hexagonal SnGaCa in P6₃/mmc, #194 by r²SCAN, for the best-conducting or the mean polarisation → ħω_p of the lowest plasmon (most conductive polarisation or polarisation average) 12.65 eV